## H-transfer step from adsorbed CH3CC to the Mo(111) surface, CH3CC* → CH2CC* + H*
r2SCAN+rVV10//rev-vdW-DF2 results
remark: the same calculation in rev-vdW-DF2 missed its lab check
activation barrier from the adsorbed reactant: 0.43 eV

## O vacancy near the interface of monoclinic ZrO2(001) on amorphous SiO2, m-ZrO2, 5.9 Å from interface 1, 3×Zr coordination
HSE06 results
remark: one site in one model; this method missed its lab check
isotropic Zr-91 hyperfine coupling of the atom with the most spin (charge state +1): -91.0 MHz

## SiCl3N(CH3)2 adsorbed on Si-terminated Mo3Si(110)
rev-vdW-DF2 results
remark: an adsorbed state has a lower form, perhaps behind a barrier
zero-point energy change on adsorption: 0.01 eV
net Bader charge on the adsorbate: -0.02 e
work function change on adsorption (one adsorbate per 1.35 nm²): -0.55 eV
highest harmonic wavenumber of the adsorbate: 3021 cm-1

## NF3/O-terminated TiN(111), O filling the next N layer, one in three O bearing H, molecularly adsorbed at 1.08 per nm²
rev-vdW-DF2 results
remark: not checked against measurements; an idealized termination; at best metastable, as a reacted form is lower in r2SCAN+rVV10
adsorption energy (negative if bound): -0.20 eV